* amorphous InGaZnO4, Zn atom (with a share of the trapped electrons; neighbours O at 2.03, 2.04, 2.09 and 2.26 Å; nearest metal In at 2.64 Å; 1.91 Å from the defect) at an O vacancy (charge 0; the missing O was bonded to 1 In, 1 Ga and 2 Zn; nearest metals In at 1.7 Å, Zn at 1.9 Å, Zn at 2.1 Å, Ga at 2.6 Å and In at 3.3 Å): r2SCAN (remark: not checked against measurements; a learned potential made the glass; with the core hole its sign may differ) Zn 1s XPS binding energy shift (initial-state approximation) referenced to the mean of all Zn sites in the defect-free film 0.47 eV, initial-state ΔBE(Zn 1s) vs. the same atom without the defect 0.67 eV
* (101) face of alpha-cristobalite SiO2 with 2.4 O-bound trimethylsilyl groups and 2.4 OH groups per square nanometre, C atom (in C7H6O; bonded to 3 C) of reacted benzaldehyde (turned into C8H9O (with CH3 from the slab, on Si)), coverage 0.61 × 10¹⁴ cm⁻²: HSE06 ΔSCF on r2SCAN+rVV10 geometries (remark: not checked against measurements; one of several forms of this termination; other products may be lower) core-level C 1s binding-energy shift (relative to C bonded to 3 C in gaseous benzaldehyde) -1.54 eV